## a-InGaZnO₄ (cooling rate 3 K/ps), O atom (of a hydroxyl; neighbours Zn at 2.13 Å (which has 5 O), In at 2.21 Å (5 O), In at 2.49 Å (6 O); H at 0.970 Å; 0.97 Å from the defect) at interstitial H (charge +1; as a hydroxyl; nearest metals Zn at 2.4 Å, Zn at 2.5 Å, In at 2.6 Å, In at 2.8 Å and Ga at 3.3 Å), 1 eV broadening, energy scale calibrated to ZnO's measured peak
r²SCAN with half a core hole results
remark: not checked against measurements; a learned potential made the glass
O K-edge absorption cross section at the 1st of 2 peaks: 1.26 Mb
absolute height of the 2nd of 2 peaks in the oxygen K-edge absorption spectrum: 1.04 Mb